Simulation summary

K3Ir9In3Sn8 [R-3m] / r2SCAN+rVV10 / elongation of the equilibrium crystal habit 1 / flatness of the minimum-surface-energy crystal shape 4.91 / proportion of the equilibrium particle surface occupied by the dominant facet type 72 % / Wulff-shape surface energy Σγ_hkl A_hkl/ΣA_hkl 0.40 J/m2 / nanoparticle formation energy (size 5 nm) -0.080 eV atom⁻¹
orthorhombic Ti2V5W5Cd6 intermetallic [Pmma, no. 51] / r²SCAN / elongation of the equilibrium crystal habit 1 / flatness of the minimum-surface-energy crystal shape 2.82 / proportion of the equilibrium particle surface occupied by the dominant facet type 59 % / Wulff-shape surface energy Σγ_hkl A_hkl/ΣA_hkl 1.21 J/m2 / nanoparticle formation energy (size 5 nm) 0.174 eV atom⁻¹ / ECS sphericity 0.76
monoclinic Ge1 O18 Ta2 Zr6 [C2/c, no. 15] / r²SCAN (remark: with most of the surface rearranged) / elongation of the equilibrium crystal habit 1.04 / flatness of the minimum-surface-energy crystal shape 4.97 / proportion of the equilibrium particle surface occupied by the dominant facet type 71 % / Wulff-shape surface energy Σγ_hkl A_hkl/ΣA_hkl 0.50 J/m2 / nanoparticle formation energy (size 5 nm) -3.294 eV atom⁻¹ / ECS sphericity 0.61
triclinic Be11 Cs2 Hf12 Hg1 Ni1 Te12 [P1, no. 1] / r2SCAN+rVV10 / elongation of the equilibrium crystal habit 1.02 / flatness of the minimum-surface-energy crystal shape 4.35 / proportion of the equilibrium particle surface occupied by the dominant facet type 67 % / Wulff-shape surface energy Σγ_hkl A_hkl/ΣA_hkl 0.50 J/m2 / nanoparticle formation energy (size 5 nm) -0.542 eV atom⁻¹ / ECS sphericity 0.65